HISS gives interstitial O in amorphous InGaZnO4 (at a site where it rests at charge 0 as a peroxide ion, with O bonded to Ga at 1.91 Å, In at 2.13 Å, and O bonded to In at 2.19 Å, In at 2.33 Å, Fermi level at the conduction band minimum, against ½O2) (remark: a learned potential made the glass; not checked against measurements, and a related check on crystals missed; one site in one model) a formation energy (charge 0) of 0.77 eV.
optB88-vdW//rev-vdW-DF2 predicts that atomic O adsorbed on Ru(0001) precovered with 2.5 acac per nm² (1.59 nm² cell, acac: acetylacetonate) (remark: the same calculation in rev-vdW-DF2 missed its lab check on clean surfaces) has a formation energy (against H2O(g) and H2(g)) of -0.69 eV.
rev-vdW-DF2 gives Al(acac) adsorbed on Mo(110) (acac: acetylacetonate) (remark: this method missed its lab check) a formation energy (against Al(s), CH4(g), H2O(g) and H2(g)) of 1.48 eV.